Simulation summary

HSE06 run on Fr2PI3Br2 [Cm, monoclinic] finished: E_form = -1.0 eV/atom
r2SCAN run on PtSb2 [Fm-3m] finished: calculated density = 10.14 g/cm^3, avg. NN distance rNN = 2.857 Å, lattice parameter a = 6.597 Å, mean Sb-site bond distance (CN = 4) = 2.857 Å [experiment: PtSb2 (geversite, pyrite type, Pa-3): density = 10.91 g/cm³]
HSEsol run on Ti4NbMo3N4 [I4mm, tetragonal] finished: theoretical bandgap = 0.0 eV
PET-OMAD-S (machine-learned potential) run on Sr2MgCu [P4mm, tetragonal] finished: K0 = 23 GPa